* monoclinic MoTaCuO6 (P21, No. 4): r2SCAN magnetic moment 0.00 μ_B/atom
* orthorhombic Ba15O14 (Fmmm, No. 69): optB86b-vdW magnetic moment 0.00 μ_B/atom
* tetragonal Bi3In4Tl (I4/mcm, No. 140): r²SCAN+rVV10 magnetic moment 0.00 μ_B/atom
* hexagonal Ga4ZnON4 (P63mc, No. 186): r2SCAN magnetic moment 0.00 μ_B/atom
* rhombohedral YLaSbTe (R3m, No. 160): r²SCAN+rVV10 magnetic moment 0.00 μ_B/atom
* tetragonal Nb12Ta6Bi4O13 (P4/mmm, No. 123): r2SCAN (remark: the magnetic order is undecided) magnetic moment 0.03 μ_B/atom
* Li4MgPtS4 (C2/m): HSEsol magnetic moment 0.00 μ_B/atom
* tetragonal CoYN (P42/mmc, No. 131): r2SCAN magnetic moment 0.37 μ_B/atom